First-principles data

[rev-vdW-DF2] PbSe (Cmcm), at 4 GPa: longest Se–X distance (X = first-shell neighbor) = 3.032 Å, volumetric strain = -8.255 %
[DFT (PBEsol)] Te2Se7 (P1): longest Se–X distance (X = first-shell neighbor) = 2.653 Å
[DFT (PBE)] monoclinic Cr3Se4 (C2/m), +0.8% uniaxial strain along [010]: longest Se–X distance (X = first-shell neighbor) = 2.661 Å, average strain perpendicular to the loading direction = -0.225 %
[PBE+D3(BJ)] WMoSe2Te2 (P21/m), +2.25% uniaxial strain along [100]: longest Se–X distance (X = first-shell neighbor) = 2.553 Å, average strain perpendicular to the loading direction = -0.797 %
[DFT (PBEsol)] Sn2Sb2Se5 (Cm), +2.4% biaxial strain in the (001) plane: longest Se–X distance (X = first-shell neighbor) = 3.218 Å, (001) out-of-plane strain = -1.371 %
[r2SCAN meta-GGA] Cd3SeTe2 (C222), -1.5% biaxial strain in the (100) plane: longest Se–X distance (X = first-shell neighbor) = 2.708 Å, (100) out-of-plane strain = 1.686 %
[PBE+D3(BJ)] Mo4S7Se (Pm), +1.5% uniaxial strain along [010]: longest Se–X distance (X = first-shell neighbor) = 2.527 Å, average strain perpendicular to the loading direction = -0.280 %
[PBE+D3(BJ)] SbSeS (C2/m), at 0.5 GPa: longest Se–X distance (X = first-shell neighbor) = 2.816 Å, volumetric strain = -1.549 %
[PBE+D3(BJ)] PdNb2S3Se3 (Cm), -0.8% uniaxial strain along [010]: longest Se–X distance (X = first-shell neighbor) = 2.742 Å, average strain perpendicular to the loading direction = 0.148 %
[DFT (PBEsol)] CsAuSe (Cmcm), +2.25% biaxial strain in the (001) plane: longest Se–X distance (X = first-shell neighbor) = 2.423 Å, (001) out-of-plane strain = -1.572 %
[DFT (PBE)] TaNbSe3 (P21/m), at 2 GPa: longest Se–X distance (X = first-shell neighbor) = 2.947 Å, volumetric strain = -2.656 %
[DFT (PBE)] VCrSe2 (C2/m), +1% biaxial strain in the (001) plane: longest Se–X distance (X = first-shell neighbor) = 2.687 Å, (001) out-of-plane strain = -1.030 %
[r2SCAN meta-GGA] AgCuSe (Cmcm): longest Se–X distance (X = first-shell neighbor) = 2.558 Å
[DFT (PBEsol)] Pb4S2SeTe (Cmmm), -1% uniaxial strain along [010]: longest Se–X distance (X = first-shell neighbor) = 2.987 Å, average strain perpendicular to the loading direction = 0.067 %
[r2SCAN+D3(BJ)] Mo4S3Se4Te (Cm), +1.6% uniaxial strain along [010]: longest Se–X distance (X = first-shell neighbor) = 2.539 Å, average strain perpendicular to the loading direction = -0.320 %
[PBE+D3(BJ)] SiSe2 (Ibam): longest Se–X distance (X = first-shell neighbor) = 2.298 Å